At the r2SCAN+rVV10 level, a (110) slab of CuAu-I ordered GaInAs₂ shows a surface energy of 0.91 J/m2.
At the r2SCAN+rVV10 level, Pm-3m ZrRu(111) on Fm-3m LaH2(111) shows a work of separation of 2.71 J/m², a shortest distance across of 1.79 Å and a contact potential of 1.53 eV.